First-principles data

HfTi₅Mo₂Ga₄ (#12), +1.6% biaxial strain in the (001) plane by r²SCAN → unit-cell parameter a 8.806 angstrom, unit-cell parameter b 6.936 angstrom, unit-cell edge length c 6.808 angstrom, ρ_calc 7.496 g cm⁻³, mean distance to the closest neighbouring atom 2.722 angstrom, shortest bond length from Hf to its first coordination sphere 2.734 angstrom